Computed values

formula	system	theory	remark	intrinsic coercive field for forward switching, from the steepest slope of the energy path [MV/cm]	E$_c$,int from the path's maximum slope, backward direction [MV/cm]
o-ZrO$_2$ (Pca2₁, polar) with 1.56% of O sites vacant and uncompensated	(111) film, +2% biaxial, Zr$_{32}$O$_{63}$ cell, uniform reversal (polar and spacer layers interchange)	r2SCAN+rVV10	this method missed its lab check; real films switch at far lower fields	8.0	6.3